DFT results

ordered Mg0.5Zn0.5O [#123]; r2SCAN meta-GGA (remark: doubtful: it includes the strain energy of another functional's geometry); mixing enthalpy with respect to Fm-3m MgO and Fm-3m ZnO: -5.491 meV per atom
ordered Mg0.25Zn0.75O [#221]; SCAN; mixing enthalpy with respect to Fm-3m MgO and Fm-3m ZnO: -4.341 meV per atom